Computed values

[DFT (r2SCAN)] Rh3LaSi2 [Imma, No. 74], (101) surface plane, outermost layer a half layer of Rh, subsurface 2 Si: tensile surface stress averaged over directions = 2.0 N/m
[DFT (r2SCAN)] L12 Ni3Si, (111) surface plane, outermost layer Ni3Si, subsurface Ni3Si: tensile surface stress averaged over directions = 3.3 N/m
[DFT (r2SCAN)] Zr2NbPd [P4/mmm], (100) surface, ending in half a plane of Zr over NbPd: tensile surface stress averaged over directions = 1.3 N/m
[DFT (r2SCAN)] AlFe2B2 MAB phase, (010) surface plane, outermost layer a half layer of Al, subsurface Fe: tensile surface stress averaged over directions = 3.0 N/m
[DFT (r2SCAN)] Sc7AsS5 [Cmcm], (001) surface, ending in half a plane of ScAs over Sc: tensile surface stress averaged over directions = 0.5 N/m
[DFT (r2SCAN)] foordite (Nb2SnO6), (001) surface plane, outermost layer O, subsurface O and O: tensile surface stress averaged over directions = 0.0 N/m
[DFT (r2SCAN)] NiRh2Se4 [C2/m], (100) surface, ending in half a plane of Ni over 2 Se: tensile surface stress averaged over directions = 0.7 N/m
[DFT (r2SCAN)] PtFe3 [Fm-3m, No. 225], (110) surface plane, outermost layer PtFe3, subsurface PtFe3: tensile surface stress averaged over directions = 2.7 N/m
[DFT (r2SCAN)] RhAgF6 [P-1, No. 2], (111) surface plane, outermost layer 0.5 F (out of AgRhF2), subsurface a half layer of F, a half layer of AgRhF2, a half layer of F, 2 F, AgRhF1.5 (out of AgRhF2) and 2 F: tensile surface stress averaged over directions = 0.3 N/m
[DFT (r2SCAN)] BaLaCuO5B [P4bm, No. 100], (100) surface plane, outermost layer a half layer of O, subsurface O: tensile surface stress averaged over directions = 0.5 N/m
[DFT (r2SCAN)] Ag2GeSeS2 [Cmc21, No. 36], (010) surface plane, outermost layer Ag2Se, subsurface Ge: tensile surface stress averaged over directions = 0.0 N/m
[DFT (r2SCAN)] Ni4MgCa [F-43m, No. 216], (100) surface plane, outermost layer a half layer of Ca, subsurface 2 Ni: tensile surface stress averaged over directions = 2.0 N/m
[r²SCAN+rVV10] ordered Cd0.8Zn0.2Se [R3m, No. 160], (11-20) surface plane, outermost layer Cd4ZnSe5, subsurface Cd4ZnSe5: tensile surface stress averaged over directions = 0.4 N/m
[DFT (r2SCAN)] Sc4GeS2 [Cmcm], (130) surface, ending in ScGe over 2 Sc: tensile surface stress averaged over directions = 1.3 N/m
[DFT (r2SCAN)] Mg4BaSi3 [P4/mmm, No. 123], (001) surface plane, outermost layer a half layer of Ba, subsurface Si: tensile surface stress averaged over directions = 1.1 N/m
[DFT (r2SCAN)] Ni2Ge [Pnma, No. 62], (100) surface plane, outermost layer Ni, subsurface Ni and Ge: tensile surface stress averaged over directions = 2.7 N/m
[DFT (r2SCAN)] low-temperature phase BiMn [P63/mmc, No. 194], (0001) surface plane, outermost layer a half layer of Mn, subsurface Bi: tensile surface stress averaged over directions = 0.8 N/m
[DFT (r2SCAN)] Al4NiCe [Cmcm, No. 63], (001) surface plane, outermost layer a half layer of Al, subsurface Al and CeNiAl: tensile surface stress averaged over directions = 0.9 N/m
[DFT (r2SCAN)] Fe5Si2B [I4/mcm, No. 140], (101) surface plane, outermost layer Fe, subsurface Si: tensile surface stress averaged over directions = 1.4 N/m
[DFT (r2SCAN)] Ir3InBa4O12 [C2/m, No. 12], (001) surface plane, outermost layer a half layer of In, subsurface O: tensile surface stress averaged over directions = 0.5 N/m
[DFT (r2SCAN)] La2CF2 [P-3m1, No. 164], (01-12) surface plane, outermost layer LaF, subsurface C: tensile surface stress averaged over directions = 1.0 N/m
[DFT (r2SCAN)] Bi2AuNi [P-3m1, No. 164], (0001) surface plane, outermost layer a half layer of Au, subsurface Bi: tensile surface stress averaged over directions = 1.7 N/m
[DFT (r2SCAN)] cubic Laves phase Fe2Sc, (100) surface plane, outermost layer a half layer of Fe, subsurface Sc: tensile surface stress averaged over directions = 1.1 N/m
[DFT (r2SCAN)] MgCu2-type Al2La, (100) surface plane, outermost layer a half layer of La, subsurface 2 Al: tensile surface stress averaged over directions = 0.8 N/m